- ordered GeSe₀.₇₅S₀.₂₅ in P-1, Ta-on-Ge substitution (Ta_Ge), ordered alloy, host site 2i (neighbors: 1 × S, 2 × Se, ⟨d⟩ = 2.53 Å): r2SCAN+rVV10 r_min(Ta–S), charge state q = +3 2.22 Å, Ta displacement from the ideal lattice site, charge state +3 0.51 Å, r_min(Ta–S), charge state q = +2 2.37 Å, Ta displacement from the ideal lattice site, charge state +2 0.48 Å, r_min(Ta–S), charge state q = +1 2.47 Å, Ta displacement from the ideal lattice site, charge state +1 0.56 Å